Calculated properties

Formula & Space group & Functional & Volume per atom [Å³ per atom] \\
\hline
YMg2Au3 & P-3m1 & r2SCAN & 19.7 \\
RbLiCu2(SO4)2(OH)·H2O & Cm, No. 8 & r2SCAN & 11.8 \\
CsMnAcBr6 & P-31c & r²SCAN+U+rVV10 & 41.2 \\
Chevrel phase NpMo6Se8 & R-3, No. 148 & r2SCAN & 20.9 \\